First-principles data

- Mn2IrNi3Ga2 [P-4m2]: r2SCAN meta-GGA cell volume per atom 12.6 A^3/atom
- VHfS4 [I-4], spins alternating (001) planes: DFT (PBEsol) cell volume per atom 24.1 A^3/atom